DFT results

Formula  Space group  Case  Theory  Remark  Machine-learned force field (MLFF) energy of side-by-side H₂O dissociation products at MLFF-optimized geometries [eV]
monoclinic BeCu₄  P2₁/m  (112̄) surface plane  PET-MAD, on structures that it relaxed and DFT didn't  on (11−2), next to Be and Cu  -1.67